Calculated properties

Formula  Space group  Case  Theory  D(E) averaged from about 0.2 eV below to about 0.2 eV above E_F [states/eV per atom]
tetragonal Al1 Ca1 Ga1 Pt2  P4/nmm, No. 129  in the CaPt2AlSi lattice  r2SCAN  0.443